ZnMnO₃ [#148] by r2SCAN+U → site moments (Mn) 2.65 μB
Ca2Cu4SnAs3 [P-4m2] by r2SCAN → states at Fermi level with spin-orbit coupling 0.28 per eV per atom
tetragonal TlInSe₂ [#140] by r2SCAN+rVV10 → mean electron effective mass 0.43 m_e
Sc₄RhAl₃ [#123] by r2SCAN → unscreened plasma energy of free electrons 3.54 eV, least unscreened plasma energy over polarisations 2.79 eV, lowest plasmon 14.22 eV, plasmonic quality −ε1/ε2 at 633 nm 0.06, sunlight absorbed by an opaque piece 45 %, daylight through a 10 nm film 20 %
CuGa₂Se₃S [#1] by r2SCAN → nearest neighbours (Cu–S) 2.26 Å, nearest neighbours (Ga–S) 2.29 Å, nearest neighbours (Cu–Se) 2.39 Å
LaAgHg [#187] by r2SCAN → colour CIELAB (L*) 83, colour CIELAB (a*) 5, colour CIELAB (b*) 13, colour CIELAB (C*) 14
MgZn₄Ga [#216] by r2SCAN → nearest neighbours (Zn–Zn) 2.57 Å, nearest neighbours (Mg–Zn) 3.02 Å, nearest neighbours (Zn–Ga) 3.02 Å
BaScAsH2 [Cmcm] by r2SCAN → electron mass (along c) 0.058 m_e, electron mass (along a) 0.11 m_e, electron mass (along b) 5.1 m_e
C12H10CdCl2N2O6 [P21/c] by r2SCAN+rVV10 → mean Bader charge (N) -1.33 e, mean Bader charge (H) 0.33 e, mean Bader charge (Cd) 1.37 e, mean Bader charge (C) 0.50 e, mean Bader charge (O) -1.26 e, mean Bader charge (Cl) -0.22 e
La₂GaBi [#63] by r2SCAN+rVV10 → mean interband ε2 from 800 to 2500 nm 15
LuFeH₅ [#63] by r2SCAN with spin–orbit coupling → valence spin splitting 0.00 meV, valence spin splitting coefficient α 0.00 eV Å, conduction spin splitting 0.00 meV, conduction spin splitting coefficient α 0.00 eV Å
Rb₃CmO₄ [#13] by r2SCAN → energy above hull 0.0 meV/atom, cohesive energy 4.14 eV/atom, density 5.88 g/cm³, net moment 5 μB per formula unit, formation energy with spin-orbit coupling -2.014 eV/atom